cubic Th6PbSnC2 in Fm-3m, No. 225; r2SCAN meta-GGA; density 10.99 g/cm³; cohesive energy 6.11 eV/atom; states at Fermi level 0.85 per eV per atom
tetragonal VMnCoAl in P42/mmc, No. 131; r2SCAN meta-GGA; density 6.47 g/cm³; energy above competing phases 68 meV/atom; cohesive energy 4.39 eV/atom; states at Fermi level 0.52 per eV per atom